First-principles data

Crystal  Symmetry  Theory  Bulk modulus [GPa]
tetragonal Ge₃Si  P4̄m2, no. 115  GFN1-xTB (tight binding)  73
ilmenite-type MgSnO3  R-3  PET-MAD-S 1.6 (machine-learned potential)  159